Q: What does optB86b-vdW give for Na6Mn2C2AsPO14 in Pm (remark: doubtful: it includes the strain energy of another functional's geometry)?
A: The energy of mixing from Na3MnCPO7 and Na3MnCAsO7 in the P21/m structure is 2.104 meV/atom.